| formula | symmetry | functional | bulk modulus [GPa] |
|---|---|---|---|
| cubic MgScRhZn | F-43m | DFT (PBEsol) | 104 |
| orthorhombic Sc2GaAlAs4 | Amm2 | DFT (PBEsol) | 63 |
| cubic Y2Ir6B | Fm-3m | PET-OMat-S (machine-learned potential) | 222 |
| rhombohedral Pt3Cu4Al | R3m | PET-OMAD-S (machine-learned potential) | 182 |
| cubic Al4Te3S | Pm-3m | PET-OMat-S (machine-learned potential) | 47 |
| tetragonal AgAl3As2Se2 | P-4m2 | DFT (PBEsol) | 66 |
| monoclinic Ti2Si3C5 | Cm | PET-OMat-S (machine-learned potential) | 181 |
| FePd3Au | C2/c | EAM (force field) | 188 |